Simulation summary

Q: What does ωB97X-D3(BJ) give for gaseous MnCp(CO)(SMe2) (name: carbonyl(cyclopentadienyl)(dimethyl sulfide)manganese)?
A: The min. Mn-C distance (centre to ligand) is 1.779 Å, the largest Mn–C separation between centre and ligand is 2.232 Å, the distance between the manganese and sulfur atoms is 2.268 Å, the C–Mn–Cp(centroid) is 128 deg, the angle between the Mn–C and Mn–S bonds is 97 deg and the ∠(Cp_cent–Mn–S) is 135 deg.